We ran GGA-PBEsol on Sr2ZnAg4Ga3 in P-4m2 and found that its ΔH_f is -0.30 eV atom⁻¹.